Calculated properties

HSE run on near-interfacial V_O defect with one N atom added, a-SiO2 on a-InGaZnO4, at a depth of 6.3 Å in amorphous InGaZnO4 from interface 2 (remark: one site in one model; the glass itself may hold the carrier; includes a wider rearrangement of the stack; an unsure charge correction; this method missed its lab check) finished: +3/+2 CTL referenced to the VBM of amorphous InGaZnO4 = 2.28 eV
HSE06 on r²SCAN geometries run on non-crystalline In-Ga oxide of metal composition In:Ga = 1:1, O atom (bonded to 1 In and 3 Ga; to 1 In and 2 Ga without the defect; 2.96 Å from the defect) at interstitial H (charge -1; as H on metal; nearest metals In at 1.8 Å, In at 2.1 Å, Ga at 2.7 Å, In at 3.2 Å and Ga at 3.4 Å) (remark: such values missed their lab check; a learned potential made the glass; usually not the lowest form at this charge; includes a lasting rearrangement of the glass) finished: C_Q (e²qQ/h) of ¹⁷O = 1.52 MHz
r²SCAN ΔSCF on r²SCAN+rVV10 geometries run on p(2×2) asymmetric-dimer reconstruction of clean Ge(100), C atom (in C4H10Al; bonded to 2 H, C and Al; one of 2 alike) of reacted AlEt3 (split into C4H10Al (on Ge) and C2H5 (on Ge)), surface concentration Γ = 0.78 nm⁻² (remark: its lab check passed, but had no case like this; other products may be lower) finished: C 1s binding energy (referenced to the vacuum level of the adsorbate-free surface, calibrated to one measured line) = 288.39 eV
r²SCAN on r²SCAN+rVV10 geometries run on hydroxylated (-111) surface of monoclinic HfO2 with 2.3 terminal and 2.3 bridging OH groups per nm², N atom (in C6H17HfN3; bonded to 2 C and Hf, and to Hf of the surface; N-C 1.38 to 1.47 Å, N-Hf 2.25 Å, N-surface Hf 2.39 Å) of the adsorbed product of the step O-Hf(NMe2)3* + O → O-Hf(NMe2)2(NMeCH2)* + OH (earlier: Hf(NMe2)4 binds at O-H and loses NMe2 as HNMe2), surface concentration Γ = 0.76 nm⁻² (remark: the product may have lower forms) finished: Bader effective charge of nitrogen in the ground state = -1.36 e, Q_Bader of N (final state, incl. core-hole charge) = -1.25 e, site-resolved N spin moment in the electronic ground state = 0.12 μ_B, N atomic spin moment (core-hole state) = 0.07 μ_B, Bader electrons gained by the adsorbate upon core-hole creation (overestimates the charge transfer) = 0.23
TASK run on a Ge dangling bond (backed by two Si and one Ge) with B in place of the Ge near the interface of SiO2 on relaxed Si0.25Ge0.75(001), 1.4 Å into the Si0.25Ge0.75 from interface 1 (remark: one site in one model; the same calculation in HSE06 missed its lab check) finished: ε(0/-1) − E_VBM, Si0.25Ge0.75 = 0.61 eV
optB86b-vdW on r²SCAN geometries run on niobium disilicide [P6_222], dissolved Zn, chemical potentials bounded by the elemental phases or spontaneous vacancy formation, competing compounds not considered (remark: the same calculation in r2SCAN missed its lab check) finished: activation energy for Si-vacancy-mediated diffusion at equilibrium under Nb-rich conditions, referenced to the most stable site = 2.39 eV, equilibrium E_a for Si-vacancy-assisted diffusion from the ground-state site, Si-rich = 3.19 eV
GGA-PBEsol run on α-cristobalite SiO2(101) with 4.9 single silanols per nm², band of the antisymmetric C-H stretch of CH3 bonded to N (2 modes per cell) at the reacting site after the step O-HfCl3* + Me2NNH2 → O-HfCl2(NHNMe2)* + HCl (earlier: HfCl4 binds at O-H and loses Cl as HCl), 1.6 nm² cell (remark: not checked against measurements; the product may have lower forms; rough, from few k-points) finished: sum of the two in-plane components of the infrared intensity per cell = 3.0 km/mol
PBE0-D3(BJ)/SMD//B3LYP-D4 run on aqueous scission of the tin–oxygen bond in Sn(OH)-OSnOH (a molecular model for SnO) by HF in the presence of H3O⁺, explicit solvation by 3 extra waters, 1 molar etchant in preassociated form, bond from metal to entering group formed first (remark: this method missed its lab check; includes the metal's uptake of water; the metal may hold too few waters; forms with a further bridge, which can be much lower, were left out) finished: ΔG of the reactant complex vs. separated reactants (25 °C) = -125.6 kJ mol⁻¹, activation free energy from the separated reactants to the first transition state (Sn–F bond formation) at 25 °C = -108.6 kJ mol⁻¹, G_rel of the intermediate after coordination of a new non-water ligand to the metal and before bond cleavage (25 °C, reference: separated reactants) = -155.5 kJ mol⁻¹, product-complex free energy at 25 °C, referenced to the free reactants = -134.9 kJ mol⁻¹